Calculated properties

* CaPdSn (P4/nmm): HSE06 calculated band gap 0.0 eV
* nitrosyl fluoride (P212121), at 3 GPa: GW (G0W0 from LDA) (remark: doubtful: the cells may differ in a second way, such as a distortion that only some of them made, so their differences needn't come from the stated change) calculated band gap 4.9 eV
* MgCdSeS (Pmm2), -1.5% biaxial strain in the (001) plane: HSE06 calculated band gap 1.6 eV
* TaTiMo2 (Cmmm): HISS calculated band gap 0.0 eV
* Rb2K2SeS (Pmn21), -0.5% biaxial strain in the (010) plane: HSE06 calculated band gap 3.1 eV
* MgRuAgSi (F-43m): SCAN calculated band gap 0.0 eV
* Fe3GaSi2 (P6/mmm), (0001) in-plane biaxial strain of -1.6%: HSE03 calculated band gap 0.0 eV
* carborundum (P42/mnm), [100] axis strained uniaxially by -1%: GW (G0W0 from r2SCAN) calculated band gap 3.1 eV [expt.: unstrained SiC (4H, P63mc): band gap 3.2 eV (300 K)]
* Y2OSeF2 (R-3m): HSE06 calculated band gap 3.6 eV
* BaSrPdSi (R3m): optB86b-vdW calculated band gap 0.0 eV
* WC-type zirconium monotelluride, (10-10) in-plane biaxial strain of +2.4%: r²SCAN calculated band gap 0.0 eV
* LaIn2 (Imma): HSE03 calculated band gap 0.0 eV
* HfTaTi2N4 (I4/mmm), at the lattice parameters of HfZrTi2N4: N12 calculated band gap 0.0 eV
* MnFeB2 (Amm2), (001) in-plane biaxial strain of +3%: HISS calculated band gap 0.0 eV
* Ag2AlBS4 (I-4): evGW0@PBEsol calculated band gap 3.1 eV
* Hg2Zn3Se4Te (R3m): HSE06 calculated band gap 0.7 eV